Computed values

Task: estimate the optB88-vdW//rev-vdW-DF2 result for the bond-breaking step HCOOH* → HCOO* + hydrogen adatom on rhodium (211) with a preadsorbed CH2CHCH2 density of 2.8 nm⁻² (supercell area of 1.07 nm²) (remark: the same calculation in rev-vdW-DF2 missed its lab check on clean surfaces' barriers; any barrier to entering the layer is left out).
Answer: transition-state energy referenced to the vapor-phase reactant -0.40 eV

Q: What does optB88-vdW//rev-vdW-DF2 give for HCOOH(ads) → HCO(ads) + OH(ads) on O-covered Mo(110), initial O coverage 10.7 atoms nm⁻² (supercell area of 1.12 nm²) (remark: the same calculation in rev-vdW-DF2 missed its lab check on clean surfaces' barriers; the layer has a lower arrangement that the search missed; the barrier may be far too high, as the path may not begin at the reactant's lowest pose; counts from the reactant's rearranged layer; the top may be too high, as its layer is in a higher form than the reactant's; any barrier to entering the layer is left out)?
A: The transition-state energy referenced to the vapor-phase reactant is -0.65 eV.